## FeInGa2 in P21/c, temperature: 300, bands: hse06, carriers: holes, doping: 19
strained cells' stresses (r2SCAN+rVV10) results
longitudinal modulus M passed to AMSET: 199 GPa

## NaAgSb2 in P212121
strained cells' stresses (r2SCAN) results
longitudinal modulus M passed to AMSET: 65 GPa